Simulation summary

Mg6SeTe5 (space group R3, rhombohedral) / r2SCAN meta-GGA / lowest optical phonon frequency at Γ (imaginary shown as negative) 43.75 cm⁻¹
GeSi6C (space group P3m1, trigonal) / DFT-LDA / lowest optical phonon frequency at Γ (imaginary shown as negative) 66.96 cm⁻¹
Pb3SnS4 (space group R-3m, rhombohedral), at 2 GPa / PET-MAD-S 1.6 (machine-learned potential) / lowest optical phonon frequency at Γ (imaginary shown as negative) 37.83 cm⁻¹
ScInAl2N4 (space group P2/m), at 4 GPa / r2SCAN meta-GGA / lowest optical phonon frequency at Γ (imaginary shown as negative) 162.9 cm⁻¹ / isotropic average of the lattice thermal conductivity tensor at 300 K 17.36 W m⁻¹ K⁻¹ / average κL at 300 K (isotopically pure) 17.38 W m⁻¹ K⁻¹
ScTiAg8 (space group P4/m, tetragonal) / DFT (PBEsol) / lowest optical phonon frequency at Γ (imaginary shown as negative) 87.89 cm⁻¹
epsilon-titanium monoxide / PET-OMat-S (machine-learned potential) / lowest optical phonon frequency at Γ (imaginary shown as negative) 276.9 cm⁻¹
YHfAl6 (space group P-6m2, hexagonal) / PET-OMat-S (machine-learned potential) / lowest optical phonon frequency at Γ (imaginary shown as negative) 102.1 cm⁻¹
BaCu4As2 (space group Cmmm), +2.4% biaxial strain in the (100) plane, other dimensions held / PET-OMAD-S (machine-learned potential) / lowest optical phonon frequency at Γ (imaginary shown as negative) 12.98 cm⁻¹
tetragonal rutile tin dioxide / rigid-ion Morse (force field) / lowest optical phonon frequency at Γ (imaginary shown as negative) 171.3 cm⁻¹
IrPtAl2 (space group Cmmm, orthorhombic) / MACE-MPA-0 (machine-learned potential) / lowest optical phonon frequency at Γ (imaginary shown as negative) 40.25 cm⁻¹
solid hydrogen peroxide (HO) / HSE06+D3 / lowest optical phonon frequency at Γ (imaginary shown as negative) 90.89 cm⁻¹
KTaF6 (potassium hexafluorotantalate) (space group Fm-3m, cubic), on the lattice of RbTaF6 / PBEsol+D3(BJ)-ATM / lowest optical phonon frequency at Γ (imaginary shown as negative) 42.15 cm⁻¹ / average ε∞ 1.676 / mean long-wavelength refractive index 1.295 / linear birefringence (e-ray index minus o-ray index) 0.000